Simulation summary

When Bi₃O₄I (space group P4/mmm, No. 123) is calculated with r2SCAN+rVV10, the ρ_calc is 8.97 g/cm³, the formation energy with respect to competing phases is 8 meV/atom and the cohesive energy is 3.84 eV per atom.